First-principles data

(01-12) face of α-AlF3 after addition of one AlF3 formula unit, reaction Al* + 3 F* + 2 SiCl4(g) → AlFCl2(g) + 2 SiFCl3(g) at the added Al atom (originally bonded to 5 F), 1.92 nm² surface cell by RPBE//r2SCAN+rVV10 (remark: r2SCAN+rVV10 missed its lab check on which materials etch) => overall energy of reaction per atom etched 1.29 eV